DFT results

## IrMnSrO6 [P312]
r2SCAN+U and HSE06 results
low-frequency dielectric constant: 15.0

## MnBi6Te10 [R-3m]
r2SCAN+rVV10 and PBEsol+U results
low-frequency dielectric constant: 67.9

## Be2CaN2 [I4/mcm]
r2SCAN results
low-frequency dielectric constant: 14.0

## C6H8N2NiO4S [Cmcm]
r2SCAN+rVV10 and HSE06 results
low-frequency dielectric constant: 4.9

## LuBiO4 [C2/c]
r2SCAN results
low-frequency dielectric constant: 21.9

## CrScN2 [R-3m]
r2SCAN and HSE06 results
low-frequency dielectric constant: 21.8

## NaSi2O4(OH)·H2O [Fdd2]
r2SCAN results
low-frequency dielectric constant: 5.0

## NiCr3P4O16 [Pm]
r2SCAN+U and HSE06 results
low-frequency dielectric constant: 8.0

## AlGaMgO4 [P4122]
r2SCAN results
low-frequency dielectric constant: 8.8

## InMg2AgTe4 [I-42m]
r2SCAN and r2SCAN+rVV10 results
low-frequency dielectric constant: 8.9

## CuBe2GaSe4 [I-42m]
r2SCAN results
low-frequency dielectric constant: 9.2

## rhombohedral perovskite potassium metaniobate
r2SCAN results
low-frequency dielectric constant: 33.7
lab value: KNbO3 (perovskite, Amm2): static permittivity = 700 (298 K)